Formula  Symmetry  Functional  Formation energy per atom [eV per atom]
Cs<sub>24</sub>Pr<sub>8</sub>ScSb<sub>15</sub>O<sub>48</sub>  P3m1  r2SCAN  -2.12